[Boltzmann equation in the hybrid HSE06] As1 Hf1 Te1 (Immm, orthorhombic): wave-like tunneling fraction of κL at 300 K from the Boltzmann transport equation with HSE06 = 0.53 %, phonon ⟨Γ/ω⟩ at 300 K (HSE06, BTE) = 0.30 %
[DFT (r2SCAN)] Ag2 Be1 Sn1 Te4 (I-4, tetragonal), temperature: 300: c-axis lattice thermal conductivity at 300 K from the Boltzmann transport equation with r2SCAN = 1.68 W/(m·K)
[r2SCAN+rVV10] Ba1 F1 Sb1 Se2 (P-1, triclinic): bulk modulus B = 27 GPa
[the Boltzmann equation for a metal (r2SCAN, scaled by Ziman's formula, with PBEsol's spin-orbit correction)] Al4 Ru2 Th3 (P-6, hexagonal): phonon-limited resistivity at 77 K from the Ziman formula (r2SCAN, including any spin-orbit correction) = 20.11 μΩ·cm